wurtzite GaN with La on 8.33% of the cation sites, (0001) film at -2% biaxial strain, one quasi-random Ga44La4N48 cell, single domain
functional: DFT (PBEsol)
remark: not checked against measurements
piezoelectric constant e33: 0.66 C/m²
piezoelectric constant e31: -0.66 C/m²
piezoelectric constant e15: -0.49 C/m²
piezoelectric constant e31,f of a clamped film: -0.87 C/m²

hcp Co [P63/mmc], Ta migration by the vacancy mechanism, path: the lowest for long-range travel, on Co's site, paired with a vacancy of Co
functional: RPBE
remark: a rival form or path lies close; this method missed its lab check
migration barrier at a hydrostatic volume change of -1.5%: 1.030 eV
migration barrier at a hydrostatic volume change of +1.5%: 0.930 eV
migration barrier at -2% biaxial strain in the (001) plane: 1.033 eV
migration barrier at +2% biaxial strain in the (001) plane: 0.906 eV
migration barrier at -1% strain under uniaxial stress along [100] in the most favourable orientation: 0.950 eV
migration barrier at +1% strain under uniaxial stress along [100] in the most favourable orientation: 0.942 eV

Ni(CH$_3$N(CH$_3$)CH$_2$CHN(CH$_3$)CH$_3$)Cl$_2$ on Si-terminated NiSi$_2$(111)
functional: rev-vdW-DF2
remark: some starts fell apart, so it may be short-lived
shortest bond from adsorbate C to surface Si: 2.03 Å
shortest bond from adsorbate Cl to surface Si: 2.25 Å
longest Ni-N bond length within the adsorbate: 2.15 Å
longest C-N bond length within the adsorbate: 1.50 Å
C-C bond length within the adsorbate: 1.54 Å
longest Ni-Cl bond length within the adsorbate: 2.37 Å

H at the Σ3 (112)[1-10] symmetric tilt grain boundary in fcc Cu, 1.6 solute atoms per nm²
functional: DFT (r2SCAN)
remark: this method missed its lab check
segregation energy from its most stable site in bulk Cu (negative if bound) (most stable site): -0.07 eV

gaseous TiCl4(SMe2), name: tetrachloro(dimethyl sulfide)titanium
functional: ωB97M-V//ωB97X-D3(BJ)
Ti 3d share of the extra electron's orbital in the relaxed anion: 76 %
Cl 3p share of the extra electron's orbital in the relaxed anion: 16 %
share of the extra electron's orbital in the relaxed anion that lies outside the free atoms' occupied shells: 8 %
root-mean-square radius of the extra electron's orbital in the relaxed anion: 1.3 Å

MFM capacitor at 0 V (ferroelectric: tetragonal P4mm PbTiO$_3$ (001), both electrodes: Cr (001)), abrupt interfaces, bcc Cr metal strained to match a single-domain, PbO-terminated film of 17 cation planes
functional: r²SCAN+rVV10
remark: the same calculation in HSE06 missed its lab check; carriers spilled into the film in r2SCAN+rVV10, so barriers and fields reflect a pinned band edge, not the interface
electron barrier (interface that the polarization points away from): -0.13 eV
electron barrier (interface that the polarization points toward): 0.03 eV
hole barrier (interface that the polarization points away from): 2.18 eV
hole barrier (interface that the polarization points toward): 2.02 eV

densified amorphous SiO2, one HF molecule, at one cell's lowest site, centred 2.47 Å from the nearest atom of the undisturbed glass, closest contact H to O 1.57 Å
functional: PBE0-D3(BJ) on r²SCAN+rVV10 geometries
remark: not checked against measurements; the glass is a bond-switching model
solution energy (from the free gas, negative if bound): -0.30 eV

a-HfO$_2$ with a surface OH coverage of 6.7 per nm², reaction C3H9Si* + H2O → C3H10OSi + H* at a full inhibitor layer of chlorotrimethylsilane (bound by SiMe3Cl + H* → SiC3H9* + HCl; 2.5 per nm²), at a gas pressure of 10 Pa, in a 1.19 nm² simulation cell
functional: transition-state theory on ωB97M-V//r²SCAN+rVV10
remark: r2SCAN+rVV10 missed its lab check on layers' densities and losses; one patch of a glass that a learned potential made; with estimated vibrations
log10 of the net rate per site in s⁻¹, ignoring competing reactions (150 °C): -13.7
log10 of the net rate per site in s⁻¹, ignoring competing reactions (250 °C): -11.0
log10 of the net rate per site in s⁻¹, ignoring competing reactions (350 °C): -9.2
log10 of the net rate per site in s⁻¹, ignoring competing reactions (450 °C): -7.8